Simulation summary

DFT-r2SCAN predicts that LaScMgIn (F-43m) has a formation energy per atom of -0.4 eV atom⁻¹. DFT-r2SCAN predicts that CePbRh (P-62m) has a formation energy per atom of -0.7 eV atom⁻¹. DFT-r2SCAN gives CuAu2Zn (I-4m2) a formation energy per atom of -0.1 eV atom⁻¹. DFT-r2SCAN gives K3PaTa2O9 (P-3m1) a formation energy per atom of -3.1 eV atom⁻¹. DFT-r2SCAN predicts that Ba4GaNb3O12 (Im-3m) has a formation energy per atom of -3.0 eV atom⁻¹. r2SCAN+rVV10 predicts that CrNa3Te6Ti2 (C2/m) has a formation energy per atom of -0.9 eV atom⁻¹. DFT-r2SCAN predicts that SrMgZnIn2 (I4mm) has a formation energy per atom of -0.3 eV atom⁻¹. DFT-r2SCAN predicts that Co2Nb9S6 (P-62m) has a formation energy per atom of -0.9 eV atom⁻¹.